DFT results

Within DD-PBE0 on HSE06 geometries, a La–La defect pair (La(Hf)–La(Zr)) in ordered Hf₀.₅Zr₀.₅O₂ (Pc, no. 7) (polar orthorhombic phase, Hf and Zr in alternate (001) planes, charge -1, spin 1/2, about C1 symmetry, nucleus: Zr with 7 O at 2.03 to 2.26 Å, 2.26 Å from the atom with the most spin) (remark: this charge is never the stable one; the defect's images may have set the spin's place; the isotropic part lacks core polarization) is found to have an axial hyperfine parameter b of ⁹¹Zr (defined by A∥ = a + 2b) of -0.52 MHz.